Cu2FeO4 (space group Imma); r2SCAN+U; magnetic moment: 0.0 μB per atom
potassium copper hafnium selenide (KCuHfSe3) (space group Cmcm, no. 63); r2SCAN; magnetic moment: 0.0 μB per atom
LaIr2Zn2 (space group P4/mmm); r2SCAN; volume: 19 Å³ per atom
barium gallate (space group P63, no. 173); Boltzmann equation in r2SCAN; share of the lattice thermal conductivity that is tunnelling between modes at 300 K by the Boltzmann equation in r2SCAN: 49.15 %; mean width of the phonons, as a share of their frequency, in r2SCAN at 300 K: 4.3 %